Calculated properties

At the r²SCAN+U shifted to the HSE06 gap level, TlFeMo2O8 (space group P-3m1) shows a refractive index for 589 nm light polarised normal to the c axis of 2.09 and a real part of the refractive index for E ∥ c at 589 nm of 2.10.

According to r²SCAN+rVV10 shifted to the HSE06 gap, Li2UCl6 (space group P-31c) has a refractive index for 589 nm light polarised normal to the c axis of 1.79 and a real part of the refractive index for E ∥ c at 589 nm of 1.74.